Computed values

According to PBEsol, CuAuK2Te2 (C2/m, monoclinic) has a lattice constant a of 15.56 Å, a lattice constant b of 5.105 Å, a lattice constant c of 5.261 Å, a density of 4.721 g/cm³, a mean distance to the nearest neighbour of 2.833 Å and a β of the conventional cell of 91.06 °.
According to HSE06, CdSn2Pb3Te6 (C2/m, monoclinic) (at 0.5 GPa) has a lattice constant a of 19.63 Å, a lattice constant b of 4.502 Å, a lattice constant c of 9.008 Å, a density of 7.462 g/cm³, a mean distance to the nearest neighbour of 3.131 Å and a shortest distance from Cd to its first shell of neighbours of 3.056 Å.